First-principles data

We ran r²SCAN on orthorhombic antipolar ZrO2 (space group No. 61, Pbca) containing yttrium on 6.25% and vanadium on 6.25% of its cation sites (σ = 0, single SQS configuration, Zr28Y2V2O64) (remark: not checked against measurements) and found that its energy relative to the polar Pca21 phase is 17.4 meV per formula unit.

When HfO2 in the tetragonal P42/nmc structure with Al replacing 3.12% of the cations and H replacing 1.56% of the anions (σ = 0, single SQS configuration, Hf31AlO63H) is calculated with r²SCAN (remark: the same calculation in r2SCAN+rVV10 missed its lab check; the tetragonal cell is distorted, and is tetragonal only on average), the energy relative to the polar Pca21 phase is 54.4 meV per formula unit.

When (Al, Ti)-codoped Hf0.5Zr0.5O2 in the antipolar Pbca structure (6.25% and 3.12% cation substitution, respectively, with compensating vacancies at 1.56% of O sites) (σ = 0, single SQS configuration, Zr15Hf14Al2TiO63) is calculated with r²SCAN (remark: not checked against measurements), the energy relative to the polar Pca21 phase is 3.5 meV per formula unit.

When antipolar o-Hf0.75Zr0.25O2 (Pbca) with 12.5% Ga cation substitution compensated by 3.12% vacancies on the O sublattice (σ = 0, single SQS configuration, Hf21Zr7Ga4O62) is calculated with GGA-PBEsol (remark: not checked against measurements), the energy relative to the polar Pca21 phase is 16.1 meV per formula unit.